Computed values

At the r²SCAN+rVV10 level, Pb2F3 (space group Pmc21) shows a net moment of 0.0 μB/atom.